First-principles data

Compound	Symmetry	System	Functional	Remark	Result
Mg₂CdSe₃	Cc, monoclinic	selenium monovacancy, 4a site, fractional coordinates 0.37, 0.09, 0.12, growth limit where the defect forms most readily	r²SCAN+rVV10 with HSE06 band edges	-	E_form at the VBM (q = +2) -0.77 eV; E_form at the VBM (q = +1) 0.99 eV; E_form at the VBM (q = 0) 2.02 eV; E_form at the VBM (q = -1) 5.01 eV; E_form at the VBM (q = -2) 8.23 eV
wurtzite-stannite Cu₂HgGeS₄	-	mercury monovacancy, in the growth regime where the defect forms most readily	r²SCAN with HSE06 band edges	further charges may be stable	E_form at the VBM (q = 0) 2.06 eV; E_form at the VBM (q = -1) 2.11 eV; E_form at the VBM (q = -2) 2.31 eV
Ga₂AlN₃	Imm2, orthorhombic	gallium monovacancy, in the growth regime where the defect forms most readily	r²SCAN with HSE06 band edges	-	E_form at the VBM (q = +3) 4.83 eV; E_form at the VBM (q = +2) 5.96 eV; E_form at the VBM (q = +1) 6.14 eV; E_form at the VBM (q = 0) 6.96 eV; E_form at the VBM (q = -1) 8.80 eV; E_form at the VBM (q = -2) 10.97 eV
CsErZnSe₃	Cmcm, orthorhombic	zinc monovacancy, in the growth regime where the defect forms most readily	r²SCAN+rVV10 with HSE06 band edges	-	E_form at the VBM (q = +2) 1.09 eV; E_form at the VBM (q = +1) 1.77 eV; E_form at the VBM (q = 0) 1.48 eV; E_form at the VBM (q = -1) 1.92 eV; E_form at the VBM (q = -2) 2.99 eV